Computed values

Compound, Symmetry, Case, Functional, Remark, Theoretical energy band gap [eV]
MnCo4Ni8, C2/m, "(100) surface, 7.8 Å film", GGA-PBEsol, -, 0.00
Rb4Mg2IClBr6, C2/m, -, LDA, -, 2.99
Sr-Pd-Zn-Ga compound Sr2Pd3ZnGa4, P-4m2, -, HSE, -, 0.00
VH4O2Cl2, C2/m, -, HSE, not the ground state, 3.75
lanthanum tin antimonide La3SnSb2, Immm, "(100) face, 9.0-Å-thick slab", r2SCAN+SOC, -, 0.00
tin hafnium sulfide SnHfS3, Pnma, -, HSE, -, 1.83
ZrNb2C3, Immm, "(010) surface, 9.0 Å film", GGA-PBEsol, -, 0.00
Cu-Sn compound CuSn2, Fm-3m, "(111) face, 18.5-Å-thick slab", HSEsol, -, 0.00